Calculated properties

According to LAK on r²SCAN geometries, a Ga atom (bonded to 5 O; 3.70 Å from the defect) at interstitial H (charge -1; as H on metal; nearest metals Zn at 1.8 Å, Ga at 1.8 Å, Zn at 2.2 Å, Zn at 2.5 Å and Zn at 2.7 Å) in amorphous In-Ga-Zn oxide (In:Ga:Zn = 1:1:4) (remark: such values missed their lab check; a learned potential made the glass; usually not the lowest form at this charge) has a gallium-71 quadrupolar coupling C_Q of -10.3 MHz.

According to LAK on r²SCAN geometries, a Ga atom (bonded to 5 O at 1.85 to 2.02 Å) in gallium zinc oxide (amorphous, 1 Ga per 1 Zn) (defect-free, melt-quenched sample 6) (remark: such values missed their lab check; a learned potential made the glass) has a gallium-71 quadrupolar coupling C_Q of -2.1 MHz.